DFT results

According to r2SCAN+rVV10, amorphous Si95B5 oxynitride with 5% N (remark: a learned potential made the glass; the cells have voids; this method failed its lab check; its conductivities tend to be low) has a Allen-Feldman thermal conductivity (100 K) of 0.463 W/(m K), a Allen-Feldman thermal conductivity (150 K) of 0.650 W/(m K), a Allen-Feldman thermal conductivity (200 K) of 0.782 W/(m K), a Allen-Feldman thermal conductivity (250 K) of 0.878 W/(m K), a Allen-Feldman thermal conductivity (400 K) of 1.05 W/(m K) and a Allen-Feldman thermal conductivity (500 K) of 1.11 W/(m K).